First-principles data

compound  symmetry  system  theory  remark  result
zinc-blende InP  F-43m  C on In's site, neutral, 1 unpaired electron, C relaxed off the site  PBEsol (partly with r2SCAN force constants) + T-matrix and Boltzmann transport  the same calculation in r2SCAN missed its lab check; leaves out scattering by the defect's spin or reorientation  lattice thermal conductivity at 300 K (1e17 defects/cm³) 50.9 W/(m K); lattice thermal conductivity at 300 K (1e18 defects/cm³) 48.9 W/(m K); lattice thermal conductivity at 300 K (1e19 defects/cm³) 37.9 W/(m K); lattice thermal conductivity at 300 K (1e20 defects/cm³) 18.7 W/(m K); lattice thermal conductivity at 300 K (1e21 defects/cm³) 7.60 W/(m K)
4H-carborundum  -  Ga-on-C substitution (GaC), 4H phase, defect on the C h site, charge state -1, without free-carrier scattering, orientationally averaged  HSE06 (partly with r2SCAN force constants) + T-matrix and Boltzmann transport  the same calculation in r2SCAN missed its lab check on dopants that give free carriers; the defect's scattering is probably a little low  lattice thermal conductivity at 300 K (1e17 defects/cm³) 468 W/(m K); lattice thermal conductivity at 300 K (1e18 defects/cm³) 440 W/(m K); lattice thermal conductivity at 300 K (1e19 defects/cm³) 340 W/(m K); lattice thermal conductivity at 300 K (1e20 defects/cm³) 181 W/(m K)
beta-Si3N4  P63/m  Fe on Si's site, charge -1, 5 unpaired electrons, no free-carrier scattering, averaged over directions  PBEsol (partly with r2SCAN force constants) + T-matrix and Boltzmann transport  the same calculation in r2SCAN missed its lab check on dopants that give free carriers; the defect's scattering is probably a little low; leaves out scattering by the defect's spin or reorientation; this method makes the pure crystal's conductivity far too high  lattice thermal conductivity at 300 K (1e17 defects/cm³) 163 W/(m K); lattice thermal conductivity at 300 K (1e18 defects/cm³) 160 W/(m K); lattice thermal conductivity at 300 K (1e19 defects/cm³) 138 W/(m K); lattice thermal conductivity at 300 K (1e20 defects/cm³) 78.1 W/(m K); lattice thermal conductivity at 300 K (1e21 defects/cm³) 31.8 W/(m K)
α-gallium sesquioxide  No. 167  Zn-on-Ga substitution (ZnGa), charge state -1, free-carrier scattering neglected, defect concentration 1 × 10²⁰ cm⁻³, directionally averaged  HSE06 (partly with r2SCAN force constants) + T-matrix and Boltzmann transport  the same calculation in r2SCAN missed its lab check on dopants that give free carriers; the defect's scattering is probably a little low  lattice thermal conductivity at 300 K (free paths limited by boundaries to 20 nm) 5.56 W/(m K); lattice thermal conductivity at 300 K (free paths limited by boundaries to 100 nm) 8.45 W/(m K); lattice thermal conductivity at 300 K (free paths limited by boundaries to 1000 nm) 12.2 W/(m K)
m-zirconium(IV) oxide  -  In-on-Zr substitution (InZr), -1 charge state, excluding phonon scattering by free carriers, isotropic average  HSE06 (partly with r2SCAN force constants) + T-matrix and Boltzmann transport  the same calculation in r2SCAN missed its lab check on dopants that give free carriers; the defect's scattering is probably a little low; the host's anharmonic force constants fit less well than usual  lattice thermal conductivity at 300 K (1e17 defects/cm³) 11.1 W/(m K); lattice thermal conductivity at 300 K (1e18 defects/cm³) 11.1 W/(m K); lattice thermal conductivity at 300 K (1e19 defects/cm³) 11.0 W/(m K); lattice thermal conductivity at 300 K (1e20 defects/cm³) 10.4 W/(m K); lattice thermal conductivity at 300 K (1e21 defects/cm³) 7.47 W/(m K)
elemental silicon (Si)  -  interstitial N (N_i), charge-neutral paramagnetic centers with 1 unpaired electron, N_def = 1×10^20 cm^-3  HSE06 (partly with r2SCAN force constants) + T-matrix and Boltzmann transport  the same calculation in r2SCAN missed its lab check; leaves out scattering by the defect's spin or reorientation; from a small supercell, whose images affect the defect strongly  lattice thermal conductivity at 300 K (with only the defect's force-constant change, as if it had no mass) 109 W/(m K)
gallium mononitride (GaN)  -  Ag-on-Ga substitution (AgGa), -2 charge state, excluding phonon scattering by free carriers, isotropic average  PBEsol (partly with r2SCAN force constants) + T-matrix and Boltzmann transport  the same calculation in r2SCAN missed its lab check on dopants that give free carriers; the defect's scattering is probably a little low  lattice thermal conductivity at 300 K (1e17 defects/cm³) 223 W/(m K); lattice thermal conductivity at 300 K (1e18 defects/cm³) 214 W/(m K); lattice thermal conductivity at 300 K (1e19 defects/cm³) 174 W/(m K); lattice thermal conductivity at 300 K (1e20 defects/cm³) 88.2 W/(m K); lattice thermal conductivity at 300 K (1e21 defects/cm³) 31.3 W/(m K)
bixbyite diindium trioxide  No. 206  Zr-on-In substitution (ZrIn), +1 charge state on the C2 indium site, excluding phonon scattering by free carriers  PBEsol (partly with r2SCAN force constants) + T-matrix and Boltzmann transport  the same calculation in r2SCAN missed its lab check on dopants that give free carriers; the defect's scattering is probably a little low  lattice thermal conductivity at 300 K (1e17 defects/cm³) 12.8 W/(m K); lattice thermal conductivity at 300 K (1e18 defects/cm³) 12.8 W/(m K); lattice thermal conductivity at 300 K (1e19 defects/cm³) 12.8 W/(m K); lattice thermal conductivity at 300 K (1e20 defects/cm³) 12.5 W/(m K); lattice thermal conductivity at 300 K (1e21 defects/cm³) 10.7 W/(m K)
indium monoarsenide (InAs)  -  interstitial Si (Si_i), net charge +2 per defect, number density 1 x 10^20/cm^3, scattering by free charge carriers excluded  PBEsol (partly with r2SCAN force constants) + T-matrix and Boltzmann transport  the same calculation in r2SCAN missed its lab check on dopants that give free carriers; the defect's scattering is probably a little low; the host's gap nearly or wholly closes in this functional  lattice thermal conductivity at 300 K (free paths limited by boundaries to 20 nm) 2.34 W/(m K); lattice thermal conductivity at 300 K (free paths limited by boundaries to 100 nm) 4.44 W/(m K); lattice thermal conductivity at 300 K (free paths limited by boundaries to 1000 nm) 8.60 W/(m K)
aluminium antimonide (AlSb)  -  B-on-Al substitution (BAl), N_defect = 1E+20 cm-3, zero defect charge  HSE06 (partly with r2SCAN force constants) + T-matrix and Boltzmann transport  the same calculation in r2SCAN missed its lab check  lattice thermal conductivity at 300 K (with only the defect's mass change) 64.2 W/(m K); lattice thermal conductivity at 300 K (with only the defect's force-constant change) 37.7 W/(m K)
diamond (carbon)  -  substitutional Mg (MgC), net charge: +1, unpaired electrons: 3, free-carrier scattering omitted  HSE06 (partly with r2SCAN force constants) + T-matrix and Boltzmann transport  the same calculation in r2SCAN missed its lab check on dopants that give free carriers; leaves out scattering by the defect's spin or reorientation; from a small supercell, whose images affect the defect strongly  lattice thermal conductivity at 300 K (1e17 defects/cm³) 2590 W/(m K); lattice thermal conductivity at 300 K (1e18 defects/cm³) 2430 W/(m K); lattice thermal conductivity at 300 K (1e19 defects/cm³) 1750 W/(m K); lattice thermal conductivity at 300 K (1e20 defects/cm³) 678 W/(m K)
gallium monoarsenide (GaAs)  -  interstitial H (H_i), net charge -1 per defect, number density 1 x 10^20/cm^3, scattering by free charge carriers excluded  HSE06 (partly with r2SCAN force constants) + T-matrix and Boltzmann transport  the same calculation in r2SCAN missed its lab check on dopants that give free carriers; the defect's scattering is probably a little low; from a small supercell, whose images affect the defect strongly  lattice thermal conductivity at 300 K (free paths limited by boundaries to 20 nm) 5.74 W/(m K); lattice thermal conductivity at 300 K (free paths limited by boundaries to 100 nm) 10.6 W/(m K); lattice thermal conductivity at 300 K (free paths limited by boundaries to 1000 nm) 17.5 W/(m K)
rutile SnO2  P42/mnm  As on Sn's site, charge +1, no free-carrier scattering, averaged over directions  PBEsol (partly with r2SCAN force constants) + T-matrix and Boltzmann transport  the same calculation in r2SCAN missed its lab check on dopants that give free carriers; the defect's scattering is probably a little low  lattice thermal conductivity at 300 K (1e17 defects/cm³) 38.4 W/(m K); lattice thermal conductivity at 300 K (1e18 defects/cm³) 38.3 W/(m K); lattice thermal conductivity at 300 K (1e19 defects/cm³) 37.7 W/(m K); lattice thermal conductivity at 300 K (1e20 defects/cm³) 33.0 W/(m K); lattice thermal conductivity at 300 K (1e21 defects/cm³) 19.7 W/(m K)
wurtzite ZnO  P63mc  vacancy on O's site, charge +2, no free-carrier scattering, 1e20 defects/cm³, averaged over directions  r2SCAN + T-matrix and Boltzmann transport  this method missed its lab check on dopants that give free carriers; the defect's scattering is probably a little low; a lower structure may have been missed; this charge state may not be the stable one  lattice thermal conductivity at 300 K (free paths limited by boundaries to 20 nm) 8.44 W/(m K); lattice thermal conductivity at 300 K (free paths limited by boundaries to 100 nm) 14.0 W/(m K); lattice thermal conductivity at 300 K (free paths limited by boundaries to 1000 nm) 20.3 W/(m K)
zinc-blende GeSi  F-43m  interstitial Mg, ordered model, charge +2, no free-carrier scattering, 1e20 defects/cm³  HSE06 (partly with r2SCAN force constants) + T-matrix and Boltzmann transport  the same calculation in r2SCAN missed its lab check on dopants that give free carriers; the real, disordered material conducts heat much less well  lattice thermal conductivity at 300 K (free paths limited by boundaries to 20 nm) 8.52 W/(m K); lattice thermal conductivity at 300 K (free paths limited by boundaries to 100 nm) 19.9 W/(m K); lattice thermal conductivity at 300 K (free paths limited by boundaries to 1000 nm) 45.9 W/(m K)
zinc-blende BP  F-43m  As on B's site, charge +2, no free-carrier scattering, 1e20 defects/cm³  r2SCAN + T-matrix and Boltzmann transport  this method missed its lab check on dopants that give free carriers  lattice thermal conductivity at 300 K (with only the defect's mass change) 168 W/(m K); lattice thermal conductivity at 300 K (with only the defect's force-constant change) 346 W/(m K)